Calculations on Rb3CmSb2O6 (P-3m1) with r²SCAN yield a volume of 20.9 Å³/atom.

Calculations on Ce4Rh4Si3 (C2/c) with r²SCAN yield a volume of 19.8 Å³/atom.

With r²SCAN, we obtain for Ba4(HF2)(PF6)3F4 (P-1) a mean electron effective mass of 0.64 m_e.

With r²SCAN, we obtain for BaPt2Zn2 (I4/mmm) a volume of 20.9 Å³/atom.